Task: estimate the r²SCAN molecular dynamics result for the recoil ejection of CH3 from the surface of α-cristobalite SiO2(101) with 2.4 OSiMe3 and 2.4 OH per nm² (individual trajectory after a 5.055 eV surface-normal kick toward the vacuum on CH₃ as a whole, linked to the slab by 1 C–Si bond, its C located 1.00 Å below the uppermost atom, 1.63 nm² cell at 0 K).
Answer: kinetic energy of the CH3 along the normal (at 6.68 fs) 4.13 eV, kinetic energy of the CH3 along the normal (at 14.52 fs) 2.61 eV, kinetic energy of the CH3 along the normal (at 24.44 fs) 1.36 eV, kinetic energy of the CH3 along the normal (at 39.26 fs) 0.65 eV, kinetic energy of the CH3 along the normal (at 58.76 fs) 0.38 eV and kinetic energy of the CH3 along the normal (at 82.76 fs) 0.30 eV